Task: estimate the an estimate of the branch point (r2SCAN) result for B2N2Se [No. 1].
Answer: charge neutrality level (CNL) measured from the top of the valence band 1.20 eV

Q: What does r2SCAN give for Zr2SnO2 [No. 139]?
A: The volume per atom is 16 A^3/atom.

Task: estimate the r2SCAN result for Co3Se4 [Cmmm].
Answer: elastic shear modulus 28 GPa and E 75 GPa

Task: estimate the r2SCAN result for BaInNb2N5 [P21].
Answer: net spin moment 0.0 μ_B/atom

Q: What does r2SCAN+rVV10 give for Cu13Cd4Sb4S20 [No. 143] (NM calculation)?
A: The calculated bandgap is 0.0 eV.

Task: estimate the r2SCAN result for xenotime-type ScAsO4.
Answer: volume per atom 12 A^3/atom

Task: estimate the r2SCAN result for ScIn3N4 [P63mc].
Answer: volume per atom 15 A^3/atom

Q: What does r2SCAN+rVV10 give for PNSe [No. 36] (NM calculation)?
A: The volume per atom is 18 A^3/atom.

Task: estimate the r2SCAN+rVV10 result for PdTe4 [No. 166].
Answer: enthalpy of formation -0.1 eV/atom

Task: estimate the r2SCAN result for FeCoAl4 [No. 22].
Answer: bulk modulus 144 GPa

Task: estimate the r2SCAN+U result for Li4Ni3Pd3Nb2O16 [No. 8].
Answer: elastic shear modulus 63 GPa and E 164 GPa

Q: What does r2SCAN+U+rVV10 give for BaMnSc2S5 [No. 58]?
A: The ρ is 3.67 g cm⁻³ and the formation energy with respect to competing phases is 9 meV per atom.

Q: What does r2SCAN+rVV10 give for Mg3SiPN5 [P1]?
A: The net spin moment is 0.0 μ_B/atom.

Q: What does r2SCAN+U give for BaSrTiF6 [No. 12]?
A: The enthalpy of formation is -3.9 eV/atom.

Task: estimate the r2SCAN+rVV10 result for Ir2VO7 [No. 33].
Answer: ρ 8.72 g cm⁻³, formation energy with respect to competing phases 30 meV per atom, cohesive energy (E_coh) 5.45 eV/atom and density of states at the Fermi level 0.32 per eV per atom

Task: estimate the a learned potential, on a structure that the potential relaxed and DFT didn't result for MoCr2C2 [No. 62].
Answer: mean atomic volume of the structure optimised with a machine-learned potential and not with DFT 9.45 A^3/atom, MLIP formation energy (MLIP-relaxed structure, no DFT relaxation) -0.060 eV/atom and ML-potential decomposition energy (negative if stable, structure relaxed by the potential and not by DFT) 55 meV per atom

Task: estimate the r2SCAN+U result for Mg2VO3 [No. 139].
Answer: volume per atom 10 A^3/atom

Q: What does r2SCAN give for a (01-12) slab of Ca5Fe6O14 [No. 148]?
A: The surface energy is 1.1 J/m2.

Q: What does r2SCAN give for In2B [No. 5]?
A: The ρ is 6.14 g cm⁻³, the cohesive energy (E_coh) is 3.62 eV/atom and the density of states at the Fermi level is 0.28 per eV per atom.

Task: estimate the r2SCAN+rVV10 result for MoGe3P5 [No. 194].
Answer: enthalpy of formation -0.2 eV/atom

Task: estimate the r2SCAN result for In4B [C2/m].
Answer: ρ 6.86 g cm⁻³, cohesive energy (E_coh) 3.09 eV/atom and density of states at the Fermi level 0.35 per eV per atom

Q: What does r2SCAN give for PdSc2O4 [Immm]?
A: The enthalpy of formation is -2.8 eV/atom.

Q: What does r2SCAN give for C-type Y2O3?
A: The r2SCAN-calculated ε_inf is 3.75.
Experimentally, Y2O3 (Ia-3) has an electronic permittivity of 3.7 (square of refractive index).

Task: estimate the r2SCAN result for Ti5Ge [P21/m].
Answer: net spin moment 0.0 μ_B/atom